Simulation summary

crystal, symmetry, case, theory, result, measured
GaInN2, P3m1, (11-20) plane strained biaxially by +1.5%, DFT (PBEsol), cell length a 3.383 Å; lattice parameter c 16.75 Å; density ρ 6.465 g/cm3; mean NN distance 2.029 Å; smallest first-neighbour distance of nitrogen 1.941 Å; maximum distance from N to its first-shell neighbors 2.196 Å, -
CuScO2, P-6m2, at 7.5 GPa, DFT (PBEsol), cell length a 3.555 Å; lattice parameter c 4.204 Å; density ρ 5.070 g/cm3; mean NN distance 2.053 Å; smallest first-neighbour distance of scandium 2.053 Å; maximum distance from Sc to its first-shell neighbors 2.102 Å, -
fcc Ti, -, -, DFT (PBE), cell length a 4.109 Å; density ρ 4.585 g/cm3; mean NN distance 2.905 Å, "Ti (P63/mmc): density 4.5 g/cm³ (wire); Ti (fcc, Fm-3m): a = 4.02 Å (film, nanostructure, nanocrystalline, initial growth stage, ion-beam sputtered)"
matlockite-type BaClF, P4/nmm, under 1 GPa pressure, DFT (r2SCAN), cell length a 4.371 Å; lattice parameter c 7.181 Å; density ρ 4.643 g/cm3; mean NN distance 2.820 Å; smallest first-neighbour distance of chlorine 3.188 Å; maximum distance from Cl to its first-shell neighbors 3.335 Å, "BaClF (tetragonal, P4/nmm) at ambient pressure: density 4.51 g/cm³ (291 K); BaClF (PbFCl type, P4/nmm) at ambient pressure: a = 4.391 Å"